Calculated properties

DFT (r2SCAN) predicts that PdCu6Zn (P-6m2, no. 187) has an average imaginary part of the interband relative permittivity (800–2500 nm) of 35.

r2SCAN+rVV10 gives Sr3BrCl5 (C2/m) an energy spacing of the two uppermost valence bands of 0.03 eV.

DFT (r2SCAN) predicts that MoIrSi (Pnma) has an abs(m_spin) on Mo (SOC) of 0.60 μB.

DFT (r2SCAN) predicts that Ti3BiTe (P2_1/m, no. 11) has a plasma energy of 1.38 eV, an rms Fermi velocity ⟨v_F²⟩^(1/2) of 1.70 ×10⁵ m/s, a ρ·λ of 47.2 ×10⁻¹⁶ Ω m², a lowest free-carrier plasma energy of 1.11 eV, a maximum plasma frequency of 1.55 eV and a resistivity × MFP along the best axis of 36.6 ×10⁻¹⁶ Ω m².